Simulation summary

(101) face of α-cristobalite (SiO₂) bearing 4.9 single silanols (≡Si–OH) per square nanometre, reaction Al-O-H* + SiCl4 → Al-O-SiCl3* + HCl (next cycle's ligand exchange; following O-H* + AlMe3 → O-AlMe2* + CH4 and then O-AlMe2* + H2O → O-AlMe(OH)* + CH4 and then O-AlMe(OH)* + H2O → O-Al(OH)2* + CH4; the grafted Al is bonded to one O and one OH of the surface), periodic cell with a 1.63 nm² cross section | transition-state theory on RPBE//r²SCAN+rVV10 (remark: r2SCAN+rVV10 missed its lab check on barriers; a barrierless path may exist; the starting surface has a lower form; this method's largest rise lies between other states) | common logarithm of the reaction rate in s⁻¹ per open site under 1 Torr of reactant gas at 100 °C: -5.8 | common logarithm of the reaction rate in s⁻¹ per open site under 1 Torr of reactant gas at 200 °C: -4.4 | common logarithm of the reaction rate in s⁻¹ per open site under 1 Torr of reactant gas at 300 °C: -3.4 | common logarithm of the reaction rate in s⁻¹ per open site under 1 Torr of reactant gas at 400 °C: -2.7
β-phase Si₃N₄(0001) with mixed surface termination, 6.0 NH₂ plus 6.0 NH per nm², etch step (*N)2Si(OH)2 + H3PO4(g) → (*N)Si(OH)2(OPO(OH)2)···*NH (H3PO4 adding across the Si-N back bond; once the site has reacted with 1 H2O; the site also has a dative bond to *NH2), lateral cell area of 1.50 nm² | transition-state theory on rev-vdW-DF2//r²SCAN+rVV10 (remark: r2SCAN+rVV10 missed its lab check on barriers; a higher saddle may lie on the way) | log10 of the gas-surface reaction rate per open site in s⁻¹ at 1 Torr and 600 °C, gas phase as the initial state: 4.4 | log10 of the rate coefficient in s⁻¹ for crossing the activation barrier from the adsorbed state, 25 °C: 0.4 | log10 of the rate coefficient in s⁻¹ for crossing the activation barrier from the adsorbed state, 250 °C: 6.1 | log10 of the rate coefficient in s⁻¹ for crossing the activation barrier from the adsorbed state, 600 °C: 9.2
Ge(111), with one H on each top Ge atom, etch step (*Ge)GeBr3 + HCl(g) → *GeH + GeBr3Cl(g) (HCl breaking the last Ge-Ge back bond), 1.25 nm² cell | transition-state theory on HSE06-D3(BJ)//r²SCAN+rVV10 with a ωB97M-V cluster correction (remark: r2SCAN+rVV10 missed its lab check on barriers; a barrierless path may exist) | log10 of the elementary-step rate per free surface site in s⁻¹ from the gas at p = 1 Torr and T = 25 °C: -37.3 | log10 of the elementary-step rate per free surface site in s⁻¹ from the gas at p = 1 Torr and T = 250 °C: -20.0 | log10 of the elementary-step rate per free surface site in s⁻¹ from the gas at p = 1 Torr and T = 600 °C: -10.7 | log₁₀[k(25 °C)/s⁻¹] for reaction from the adsorbed complex: -32.0 | log₁₀[k(250 °C)/s⁻¹] for reaction from the adsorbed complex: -13.3
ML h-BN, reaction NH3 → NH2* + H* (dissociative adsorption), periodic cell with a 1.35 nm² cross section | transition-state theory on HSE06-D3(BJ)//r²SCAN+rVV10 (remark: r2SCAN+rVV10 missed its lab check on barriers) | common logarithm of the reaction rate in s⁻¹ per open site under 1 Torr of reactant gas at 100 °C: -20.3 | common logarithm of the reaction rate in s⁻¹ per open site under 1 Torr of reactant gas at 200 °C: -15.7 | common logarithm of the reaction rate in s⁻¹ per open site under 1 Torr of reactant gas at 300 °C: -12.6 | common logarithm of the reaction rate in s⁻¹ per open site under 1 Torr of reactant gas at 400 °C: -10.4 | log10(kf/s⁻¹) at 100 °C starting from the adsorbed pre-reaction complex: -14.4
MgCl2(10-14), ligand transfer Cl* + CH3COOH → CH3COO* + HCl, which hands CH3COO to a top Mg atom (originally bonded to 5 Cl), 1.56 nm² cell | transition-state theory on ωB97M-V//r²SCAN+rVV10 (remark: r2SCAN+rVV10 missed its lab check on barriers; the products lie above the transition state) | log10 of the gas-surface reaction rate per open site in s⁻¹ at 1 Torr and 250 °C, gas phase as the initial state: 4.6 | log10 of the gas-surface reaction rate per open site in s⁻¹ at 1 Torr and 350 °C, gas phase as the initial state: 4.1 | log10 of the rate coefficient in s⁻¹ for crossing the activation barrier from the adsorbed state, 150 °C: 4.8 | log10 of the rate coefficient in s⁻¹ for crossing the activation barrier from the adsorbed state, 250 °C: 6.3 | log10 of the rate coefficient in s⁻¹ for crossing the activation barrier from the adsorbed state, 350 °C: 7.4
chlorinated monoclinic HfO2(-111), with 9.2 Cl per nm², ligand transfer Cl* + HBr → Br* + HCl, which hands Br to a top Hf atom (originally bonded to 4 O and 3 Cl), 1.31 nm² cell | transition-state theory on ωB97M-V//r²SCAN+rVV10 (remark: r2SCAN+rVV10 missed its lab check on barriers; a lower path may exist; includes the strain of a crowded layer) | log10 of the gas-surface reaction rate per open site in s⁻¹ at 1 Torr and 150 °C, gas phase as the initial state: -16.2 | log10 of the gas-surface reaction rate per open site in s⁻¹ at 1 Torr and 250 °C, gas phase as the initial state: -12.7 | log10 of the gas-surface reaction rate per open site in s⁻¹ at 1 Torr and 350 °C, gas phase as the initial state: -10.3 | log10 of the rate coefficient in s⁻¹ for crossing the activation barrier from the adsorbed state, 150 °C: -9.1 | log10 of the rate coefficient in s⁻¹ for crossing the activation barrier from the adsorbed state, 250 °C: -5.2 | log10 of the rate coefficient in s⁻¹ for crossing the activation barrier from the adsorbed state, 350 °C: -2.5
Si₀.₅Ge₀.₅(100)-(2×1) slab with every dimer atom bonded to a single Cl, etch step (*Ge)(*Si)(*SiCl)GeCl + Cl(g) → (*Ge)(*SiCl)GeCl2 + *Si• (Cl• breaking the Ge-Si back bond, from the Ge side), at a site where one Ge atom starts bonded to Cl at 2.16, Si at 2.41, Si at 2.47, Ge at 2.44 Å, 1.22 nm² cell | transition-state theory on HSE06-D3(BJ)//r²SCAN+rVV10 (remark: this method missed its lab check on barriers; one random arrangement of the alloy; other bonds change too; semilocal DFT tends to lower or remove radicals' barriers; the saddle may be that of another motion; without the halogen atom's spin-orbit coupling) | log10 of the gas-surface reaction rate per open site in s⁻¹ at 1 Torr and 250 °C, gas phase as the initial state: 4.8 | log10 of the gas-surface reaction rate per open site in s⁻¹ at 1 Torr and 600 °C, gas phase as the initial state: 4.4
H-terminated Si(100)-(2×1) (one H per dimer atom), etch step H2O2(g) → H2O (near the surface, with no covalent bond to it) + O (on the site's neighbour Si and a further Si), with the surface's Si-Si and P-Si parted (the first reaction of H2O2 near the Si-Si back bond of (*Si)2(*SiH)SiH; doped with P; P in place of a subsurface Si, two bonds from the site), periodic slab with a lateral area of 1.18 nm² | transition-state theory on r²SCAN+rVV10 (remark: this method missed its lab check on barriers; a state is metallic, and so sensitive to the k-mesh; another bond may react more easily; for very heavy doping, and the dopant's effect is uncertain by about 0.1 eV) | log10 of the elementary-step rate per free surface site in s⁻¹ from the gas at p = 1 Torr and T = 25 °C: 4.9 | log10 of the elementary-step rate per free surface site in s⁻¹ from the gas at p = 1 Torr and T = 250 °C: 4.4 | log10 of the elementary-step rate per free surface site in s⁻¹ from the gas at p = 1 Torr and T = 600 °C: 4.4 | log₁₀[k(25 °C)/s⁻¹] for reaction from the adsorbed complex: 10.3 | log₁₀[k(250 °C)/s⁻¹] for reaction from the adsorbed complex: 11.7